DFT results

RPBE//rev-vdW-DF2 predicts that C2H6* → C2H5* + H* on Al/Rh-terminated RhAl(110) (remark: the reactant is unbound in this method, so this means little) has an intrinsic activation energy of the surface step, from the adsorbed reactant of 1.03 eV.